Calculated properties

| Compound | Space group | System | Method | Remark | Result |
|---|---|---|---|---|---|
| CaAuF5 | P-1 | - | PBE0+SOC | - | lowest optical phonon frequency at Γ (imaginary shown as negative) 55.91 cm-1 |
| BaLa2Ir | R-3m | (0001) biaxial strain, ε = -0.5% | TM | doubtful | ⟨v_F⟩ 2.884 10⁵ m/s |
| Zn3CdHfO6 | R3m | - | MACE-MPA-0 (machine-learned potential) | - | formation energy from the elements -1.8 eV per atom |
| ErSeI | Pmmn | (001)-plane biaxial strain: +1%, cell clamped out of plane | rVV10 | not the ground state | net magnetization 1.0 μB/atom |
| dichromium nitride (Cr2N) | Pbcn | - | DFT (r2SCAN) | - | Debye temperature from elastic constants 681.1 K |
| MgSc2N | P63/mmc | (0001)-plane biaxial strain: +3%, cell clamped out of plane | DFT-PBEsol | - | density of states within about 0.2 eV of the Fermi energy 0.993 states/eV per atom; E_strain 20.57 meV/atom; average in-plane normal stress (+ tensile, − compressive) 6.126 GPa |
| Rh2Al3In3 | Pmc21 | under 6 GPa | DFT (LDA) | - | density of states within about 0.4 eV of the Fermi energy 0.352 states/eV per atom |
| FePt3 | I4/mmm | (001) biaxial strain, ε = -0.75% | HSE12s | doubtful | E_strain 1.653 meV/atom; average in-plane normal stress (+ tensile, − compressive) -2.254 GPa |